Calculated properties

Q: What does r²SCAN give for KNbO3 (Pm-3m)?
A: The density is 4.68 g/cm³, the energy above competing phases is 9 meV/atom and the cohesive energy is 5.91 eV/atom.
When it is measured, the density is 4.634 g/cm³ (cubic perovskite, calculated from crystal structure).

Q: What does r2SCAN+rVV10 give for intermetallic CsMg4Bi3 (Cmcm)?
A: The volume is 32.7 Å³ per atom.

Task: estimate the r2SCAN+D4 result for SOCl2·H2O (P21).
Answer: volume 17.1 Å³ per atom

Q: What does GGA-PBE give for rock-salt ScS (Fm-3m)?
A: The bulk modulus is 100 GPa.

Task: estimate the optB86b-vdW result for Rb2PdS3 (rubidium palladium sulfide) (C2/c).
Answer: energy of formation -0.86 eV per atom

Q: What does r²SCAN give for intermetallic Li2CuGa (P4/nmm)?
A: The net moment is 0.00 μB per atom.

Q: What does HSEsol give for MgZnBe4N4 (magnesium zinc beryllium nitride) (P-3m1)?
A: The volume is 7.5 Å³ per atom.

Task: estimate the r²SCAN result for defect chalcopyrite MnGa2S4.
Answer: net moment 0.00 μB per atom

Q: What does QSGW give for HgF2 (Fm-3m)?
A: The least direct gap by QSGW is 5.84 eV.

Task: estimate the r²SCAN result for Li3MnN2 (lithium manganese nitride) (Ibam).
Answer: energy of formation -0.51 eV per atom

Task: estimate the r²SCAN result for quaternary Heusler MnCoNiSn (F-43m).
Answer: density 8.79 g/cm³, energy above competing phases -25 meV/atom, cohesive energy 4.18 eV/atom and states at Fermi level 0.22 per eV per atom

Q: What does HSE give for RbClO4 (I41/amd)?
A: The net moment is 0.00 μB per atom.